First-principles data

Experimentally, GeBi2Te4 (R-3m) has a band gap of 0.2 eV (0 K). HSE predicts that GeBi2Te4 [No. 166] has a calculated E_gap of 0.89 eV.

GGA-PBEsol predicts that ordered CdS0.5Te0.5(11-20) surface [No. 160] (6.7 Å film) has a calculated E_gap of 1.45 eV.

GGA-PBEsol predicts that PdNiSi(11-20) surface [No. 156] (7.9 Å film) has a calculated E_gap of 0.00 eV.

In experiments on InN (P63mc), the band gap is 0.69 eV (wurtzite, 298 K). HSEsol predicts that wurtzite InN [P63mc] has a calculated E_gap of 0.53 eV.

GGA-PBEsol gives a (010) slab of FeCoNi (about 9 Å thick (on the ordered crystal's own axes)) a calculated E_gap of 0.00 eV.

HSE predicts that YAlO3 [R-3c] has a calculated E_gap of 6.82 eV.

GGA-PBEsol gives CaZn2As2(10-11) surface [No. 164] (9.7 Å film) a calculated E_gap of 0.75 eV.

GGA-PBEsol predicts that the (11-20) surface of Li5Mg [P-6m2] (7.7 Å film) has a calculated E_gap of 0.00 eV.